Simulation summary

compound & space group & case & functional & result \\
\hline
LaCuAl & No. 189 & - & MN12-L & electronic DOS in a window of about ±0.2 eV centered on the Fermi energy 0.618 states/eV per atom \\
Zr2Se & No. 164 & - & GGA-PBEsol & electronic DOS in a window of about ±0.2 eV centered on the Fermi energy 0.374 states/eV per atom; Fermi velocity averaged over the Fermi surface 3.231 10⁵ m/s \\
CaLa2InN & No. 123 & on the lattice of SrLa2InN & GGA-PBEsol & electronic DOS in a window of about ±0.2 eV centered on the Fermi energy 0.514 states/eV per atom; ρ × λ (directional average) 31.13 10⁻¹⁶ Ω m²; basal-plane ρλ 30.29 10⁻¹⁶ Ω m²; c-axis resistivity scaling figure of merit (ρ_0λ) 32.94 10⁻¹⁶ Ω m² \\
AgCu6Si & P-6m2 & - & TM & electronic DOS in a window of about ±0.2 eV centered on the Fermi energy 0.297 states/eV per atom \\
TiTa2NbC4 & Pmm2 & - & HSE & electronic DOS in a window of about ±0.2 eV centered on the Fermi energy 0.275 states/eV per atom \\
Nb3Pd2 & I4/mmm & +3% biaxial strain in the (001) plane, other dimensions held & TPSS & electronic DOS in a window of about ±0.2 eV centered on the Fermi energy 0.872 states/eV per atom \\
ZrWS2Te2 & No. 156 & - & r2SCAN+rVV10+SOC & electronic DOS in a window of about ±0.2 eV centered on the Fermi energy 0.317 states/eV per atom \\
BaSrPt2Ge6 & No. 38 & -1.5% uniaxial strain along [001] & rev-vdW-DF2 & electronic DOS in a window of about ±0.2 eV centered on the Fermi energy 0.328 states/eV per atom; ΔE vs. the undeformed cell 1.339 meV/atom; axial stress under uniaxial loading (tensile positive) -1.367 GPa \\
L12 PtNi3 & No. 221 & +2% biaxial strain in the (110) plane & GGA-PBEsol & electronic DOS in a window of about ±0.2 eV centered on the Fermi energy 1.634 states/eV per atom; Fermi velocity averaged over the Fermi surface 2.501 10⁵ m/s; spin polarisation near the Fermi level -65.30 %; largest atomic spin magnetic moment 0.734 Bohr magnetons; ΔE vs. the undeformed cell 12.53 meV/atom; average of the two in-plane principal stresses (tension taken as positive) 8.404 GPa \\
CaYSb & No. 129 & - & rMS-RPBEl & electronic DOS in a window of about ±0.2 eV centered on the Fermi energy 0.764 states/eV per atom \\
ScZrCu4Ga2 & No. 187 & - & r²SCAN & electronic DOS in a window of about ±0.2 eV centered on the Fermi energy 0.400 states/eV per atom \\
cubic BaMoO3 & - & - & v2-sregTM & electronic DOS in a window of about ±0.2 eV centered on the Fermi energy 0.389 states/eV per atom \\